Simulation summary

tetragonal AlB$_{2}$Ir$_{5}$Mg$_{2}$(110) in P4/mbm, terminated by a half layer of Al, with MgIr$_{2}$ beneath by r²SCAN => surface energy 2.2 J/m2
orthorhombic ordered Sn$_{0.5}$Ge$_{0.5}$O$_{2}$(010) in Cmmm, O-terminated, with SnGeO$_{2}$ beneath by r²SCAN => surface energy 1.3 J/m2
SnGe2O6 in C2/c, (11-1) surface, ending in O over Ge by r²SCAN => surface energy 0.9 J/m2
HfSn2 in P6222, (11-21) surface, ending in HfSn2 over HfSn2 and HfSn2 by r²SCAN => surface energy 1.1 J/m2
trigonal N$_{4}$O$_{2}$Ti$_{9}$(11$\bar{2}$3) in P$\bar{3}$c1, terminated by a half layer of O$_{2}$N$_{4}$, with 9 Ti beneath by r²SCAN => surface energy 2.1 J/m2
rhombohedral Se$_{3}$Ti$_{2}$(10$\bar{1}$0) in R$\bar{3}$, Se3Ti2-terminated, with Se3Ti2 beneath by r²SCAN => surface energy 0.7 J/m2
orthorhombic CrLa$_{2}$N$_{4}$(100) in Pnma, La-terminated, with 2 N, N, Cr and LaN beneath by r²SCAN => surface energy 1.3 J/m2
triclinic C$_{12}$H$_{8}$Hg$_{2}$I$_{4}$N$_{6}$(11$\bar{1}$) in P$\bar{1}$, terminated by H (out of CH$_{3}$), with CH$_{2}$ (out of CH$_{3}$) and 2 C beneath by r²SCAN+rVV10 => surface energy 0.1 J/m2
monoclinic Fe$_{2}$K$_{4}$O$_{5}$(010) in P2$_{1}$/c, O-terminated, with O and KFe beneath by r²SCAN+U => surface energy 0.8 J/m2
ZnRhF6 in R-3, (01-12) surface, ending in F over 2 F by r²SCAN => surface energy 0.3 J/m2
rhombohedral CdMo$_{6}$S$_{8}$(01$\bar{1}$2) in R$\bar{3}$, S-terminated, with S and Mo beneath by r²SCAN => surface energy 0.7 J/m2
Sr2CaSbN in P4/mmm, (001) surface, ending in half a plane of Sr2N over CaSb by r²SCAN+rVV10 => surface energy 1.1 J/m2
tetragonal CuIn$_{3}$P$_{2}$S$_{2}$(114) in P$\bar{4}$m2, CuIn$_{3}$P$_{2}$S$_{2}$-terminated, with CuIn$_{3}$P$_{2}$S$_{2}$ beneath by r²SCAN => surface energy 0.6 J/m2
triclinic AsF$_{7}$Sr(010) in P$\bar{1}$, F-terminated, with F beneath by r²SCAN => surface energy 0.3 J/m2
orthorhombic CaLiSb(100) in Pnma, Ca-terminated, with Li beneath by r²SCAN => surface energy 0.8 J/m2
Al4TiO8 in C2/m, (71-1) surface, ending in Al4TiO8 over Al4TiO8 by r²SCAN => surface energy 1.8 J/m2